Simulation summary

La3SbP2 (Immm) was studied in r2SCAN+rVV10, where its ΔEf equals -1.67 eV per atom.
PuVCl5 (P2_1/m) was studied in r2SCAN+U+rVV10, where its dNN(V–Cl) equals 2.49 Å and its dNN(Pu–Cl) equals 2.69 Å.